With PET-OMat-S (machine-learned potential), we obtain for VPt2Pd6 (Fmmm) (remark: without LO-TO splitting) an ω_max(Γ) of 203 1/cm.